HSE06 ΔSCF on r2SCAN+rVV10 geometries predicts that an N atom (in a molecule with no bond to the surface; bonded to C and Mo; one of 2 alike) of intact adsorbed Mo(NtBu)2(NMe2)2 on hydroxylated α-Al2O3(0001) slab carrying 15.3 bridging OH groups per square nanometer of surface (coverage 0.73 per nm²) (remark: not checked against measurements) has a core-level N 1s binding-energy shift (relative to N bonded to C and Mo in gaseous Mo(NtBu)2(NMe2)2) of -0.64 eV. transition-state theory on rev-vdW-DF2//r2SCAN+rVV10 predicts that the reaction Ga(C2H5)3(g) → Ga(C2H5)2* + C2H5* (dissociative adsorption; Ga(C2H5)2 goes to the Si rest atom and C2H5 to the Si adatom) at an adatom and the nearest rest atom (bare Si and bare Si) on clean Si(111) 2×2 surface with Si adatoms (1.54 nm² cell) (remark: r2SCAN+rVV10 missed its lab check on barriers) has a common logarithm of the rate constant in s⁻¹ for the adsorbed reactant to cross the barrier at 400 °C of 10.8, a common logarithm of the rate constant in s⁻¹ for the adsorbed reactant to cross the barrier at 600 °C of 11.3, a common logarithm of the rate constant in s⁻¹ for the adsorbed reactant to cross the barrier at 800 °C of 11.5 and a common logarithm of the rate constant in s⁻¹ for the adsorbed reactant to cross the barrier at 1000 °C of 11.7. binary-encounter-Bethe (BEB) theory on G0W0 levels//ωB97X-D3(BJ) gives gaseous GeOBr2 (name: dibromooxogermanium) (remark: not checked against measurements) a total electron-impact ionization cross section at 12 eV of 0.204 Å², a total electron-impact ionization cross section at 15 eV of 2.01 Å², a total electron-impact ionization cross section at 20 eV of 5.14 Å², a total electron-impact ionization cross section at 30 eV of 9.10 Å², a total electron-impact ionization cross section at 50 eV of 12.1 Å² and a total electron-impact ionization cross section at 70 eV of 12.5 Å². ωB97X-D3(BJ) predicts that the transition state for the gas-phase protolysis reaction RuCl3F + HF → RuCl2F2 + HCl (singlet path) (remark: spin-contaminated) has an imaginary frequency magnitude of 710 cm-1, a sum of Hirshfeld charges on the atoms of the first reactant of 0.07 e and an unsigned net spin population on reactant 1's atoms of 0.02. r2SCAN+rVV10 on rescaled r2SCAN geometries predicts that interstitial He (He_i) diffusion in NbAl3 in I4/mmm, #139 (remark: not checked against measurements; one hop wasn't confirmed by a DFT saddle, so a barrier may be higher) has a diffusion barrier in the (001) plane without zero-point correction of 0.89 eV and a diffusion barrier in the (001) plane with r2SCAN zero-point correction of 0.84 eV. harmonic transition-state theory on rev-vdW-DF2 predicts that N2O* → NO* + N* on Rh(111) with 1.3 hfac ligands per nm² preadsorbed (1.57 nm² cell, hfac: hexafluoroacetylacetonate) (remark: this method missed its lab check on clean surfaces' barriers) has a log10 k_fwd (s⁻¹) at 200 °C of 10.8, a log10 k_fwd (s⁻¹) at 300 °C of 11.1, a log10 k_fwd (s⁻¹) at 400 °C of 11.3, a log10 of the backward rate constant in site⁻¹ s⁻¹ at 300 °C and unit coverages of -5.6 and a log₁₀ of the reaction probability per gas-surface collision at 300 °C, without blocking by the layer of -1.0. DFT-PBEsol predicts that perovskite CaTiO3 with 1 Zn_Ti and 2 Nb_Ti substitutions in 8 formula units (lowest arrangement found, stress-free, space group P1, pseudocubic axes a ≤ b ≤ c) (remark: the same calculation in r2SCAN+rVV10 missed its lab check; the cell is polar, so this may be a frozen ferroelectric's response) has a frequency of the soft mode polarized along a of 74 cm-1, a soft-mode wavenumber along b of 58 cm-1, a frequency of the soft mode polarized along c of 58 cm-1, a fractional soft-mode contribution to ε_ion along a of 0.17, a soft-mode dielectric strength normalised to the sum over all polar phonons (E ∥ b) of 0.32 and a soft-mode fraction of the ionic dielectric constant along c of 0.29. ωB97X-D3(BJ) gives the reactant complex of the gas-phase insertion WOCl4 + GeH2 → WO(GeH2Cl)Cl3 (singlet) a S − ΣS(free reactants) at 298 K, 1 bar of -150.8 J/(mol K), an internuclear distance R(W–H) of the additional bond between the two reactant fragments of 1.82 Å, an order of the additional tungsten-hydrogen bond between the two reacting species from Mayer analysis of 0.53 and a sum of Hirshfeld charges on the atoms of the first reactant of -0.04 e.